DFT results

DFT-HSE06 gives Ni at the Zn position in ordered ZnSe₀.₂₅S₀.₇₅ in P4̄3m (ordered phase of the alloy) a d_min(Ni–S), q = 0 of 2.30 Å, a Δr(Ni) from the lattice site, q = 0 of 0.13 Å, a d_min(Ni–S), q = -1 of 2.30 Å and a Δr(Ni) from the lattice site, q = -1 of 0.13 Å.